cubic NiGdSb was studied in r2SCAN meta-GGA, where its magnetic moment equals 0.0 μB/atom.

CaCuOF in P4/nmm was studied in r2SCAN meta-GGA, where its magnetic moment equals 0.0 μB/atom.

Within r2SCAN meta-GGA, FeV$_2$H$_6$ in Fm-3m, cubic is found to have a magnetic moment of 0.7 μB/atom.

Within r2SCAN meta-GGA, Mn$_3$GeB in Pm-3m, cubic is found to have a magnetic moment of 2.1 μB/atom.

LiBaBSe3 in P212121 was studied in HSEsol, where its magnetic moment equals 0.0 μB/atom.

Within r2SCAN meta-GGA, Th2NiBi2F2 in P-4m2 is found to have a magnetic moment of 0.0 μB/atom.

Within r2SCAN+rVV10, Bi$_2$SnYb$_3$Li$_4$ in I4mm, tetragonal is found to have a magnetic moment of 0.0 μB/atom.

Li2CuAlP2 in P-4m2 was studied in r2SCAN+rVV10, where its magnetic moment equals 0.0 μB/atom.

Within r2SCAN+rVV10, PtPd$_2$Cu$_3$Tl$_2$O$_8$ in C2/c, monoclinic is found to have a magnetic moment of 0.0 μB/atom.

Within r2SCAN+U, AcFeO3 in Imma is found to have a magnetic moment of 0.0 μB/atom.

MnTlSb in P4/nmm was studied in r2SCAN meta-GGA, where its magnetic moment equals 0.0 μB/atom.

Within r2SCAN meta-GGA, Ti$_2$PdS$_4$ in Cm, monoclinic is found to have a magnetic moment of 0.0 μB/atom.

FeBe2Si2 in C2/m was studied in r2SCAN meta-GGA (remark: the magnetic order is undecided), where its magnetic moment equals 0.2 μB/atom.

Fe$_{12}$Sc in I4/mmm, tetragonal was studied in r2SCAN meta-GGA, where its magnetic moment equals 2.3 μB/atom.

Within DFT (PBE), MnLiAs in P4/nmm, tetragonal is found to have a magnetic moment of 0.0 μB/atom.

Within r2SCAN meta-GGA, Fe$_4$ScY in F-43m, cubic is found to have a magnetic moment of 1.2 μB/atom.

Within r2SCAN meta-GGA, KCaMn2O5 in P4/mmm (remark: the magnetic order is undecided) is found to have a magnetic moment of 0.0 μB/atom.

Within r2SCAN meta-GGA, Na4Fe2ZnP4 in I-42m is found to have a magnetic moment of 0.0 μB/atom.

Within r2SCAN meta-GGA, Be$_2$Tc in P6$_3$/mmc, hexagonal is found to have a magnetic moment of 0.0 μB/atom.

Li2LuAlO4 in I-42m was studied in r2SCAN meta-GGA, where its magnetic moment equals 0.0 μB/atom.

K$_2$CsP in P6$_3$mc, hexagonal was studied in r2SCAN+rVV10, where its magnetic moment equals 0.0 μB/atom.

Within r2SCAN+rVV10, Cs2PbCl2F4 in I4/mmm is found to have a magnetic moment of 0.0 μB/atom.

Rb$_3$Sb$_2$Br$_9$ in P-3m1, trigonal was studied in DFT (PBE), where its magnetic moment equals 0.0 μB/atom.

BeMgO$_2$ in Cmc2$_1$, orthorhombic was studied in HSE06 hybrid DFT, where its magnetic moment equals 0.0 μB/atom.